Computed values

Crystal	Case	Functional	¹⁴N quadrupole coupling constant e²qQ/h [MHz]	Voronoi spin population of the atom [electrons]
β-silicon nitride	Hf replacing Si (Hf_Si), charge -1, spin 1/2, about Cs symmetry, nucleus: N with 2 Si at 1.65 to 1.68 Å and 1 Hf at 2.00 Å, 2.0 Å from the atom with the most spin, mean of 2 alike	r²SCAN on HSE06 geometries	1.33	0.046